DFT results

GGA-PBE predicts that LuPrSn6 (P4/mmm) (-0.8% biaxial strain in the (001) plane) has a strain normal to the (001) plane of 1.132 %.

HSEsol predicts that BAlP₂ (P4̄m2) has a calculated band gap of 1.2 eV.

GGA-PBEsol gives ordered In₀.₅GaAl₀.₅O₃ (R3) (+1.5% [0001] uniaxial strain, lateral dimensions fixed) a mean distance to the nearest neighbour of 1.942 Å, a shortest distance from O to its first shell of neighbours of 1.906 Å and a longest distance from O to its first shell of neighbours of 2.274 Å.

GGA-PBEsol predicts that SnGe4SSe4 (C2/m) (+0.5% biaxial strain in the (001) plane) has a lattice constant a of 13.18 Å, a lattice constant b of 3.971 Å, a lattice constant c of 9.679 Å, a density of 5.703 g/cm³, a mean distance to the nearest neighbour of 2.736 Å and a shortest distance from Sn to its first shell of neighbours of 2.877 Å.

PBE+D3(BJ) gives ordered LiZn₀.₅Cd₀.₅P (P4̄m2) (+2% [100] uniaxial strain) a calculated smallest direct gap of 0.827 eV.

GGA-PBEsol predicts that ordered In₀.₂₅Ga₀.₇₅P (Amm2) has a density of 4.348 g/cm³, a mean distance to the nearest neighbour of 2.377 Å, a lattice constant a of 3.921 Å, a lattice constant b of 7.852 Å, a lattice constant c of 11.11 Å and a mean distance from the P site to its 4 nearest neighbours of 2.405 Å.

SCAN gives a two-dimensional (2D) nanosheet of CrAsS₄ (isotropic in-plane strain of +1.5%) (remark: not the ground state) a net moment of 0.5 μB/atom.

SevenNet-l3i5 (machine-learned potential) gives Sn₂LaBaO₆ (R32) (remark: without LO-TO splitting) a top optical phonon of 441 cm-1.